Calculated properties

a-ZrO2/a-SiO2 interface with a nearby oxygen vacancy, interface 1, depth 2.7 Å into a-ZrO2, 3 zirconium neighbors by HISS (remark: one site in one model; shallow levels aren't counted; includes a wider rearrangement of the stack; a lower structure may be missing) => stable charge with the Fermi level at the VBM of amorphous ZrO2 2 e, stable charge with the Fermi level at the CBM of amorphous ZrO2 0.00 e
a-ZrO2/a-Al2O3 interface with a nearby oxygen vacancy, interface 1, depth 5.4 Å into a-ZrO2, 3 zirconium neighbors by r2SCAN (remark: one site in one model; shallow levels aren't counted; a lower structure may be missing) => stable charge with the Fermi level at the VBM of amorphous ZrO2 2 e, stable charge with the Fermi level at the CBM of amorphous ZrO2 0.00 e